| formula | symmetry | method | valence-band spin-splitting energy [meV] | valence-band linear Rashba/Dresselhaus spin-splitting coefficient [eV Å] | spin splitting ΔCB [meV] | SOC-induced spin-splitting parameter α (conduction band) [eV Å] |
|---|---|---|---|---|---|---|
| PbCa3H2 | Cmcm | r2SCAN + SOC | 0.00 | 0.00 | 0.00 | 0.00 |